DFT results

[TASK] N dangling bond (back-bonded to two Si) near the nitrided SiO2/Si(001) interface, depth in a-SiO2 = 2.0 Å, relative to interface 2 (remark: one site in one model; shallow levels aren't counted): defect charge stable across the Si bandgap = -1 e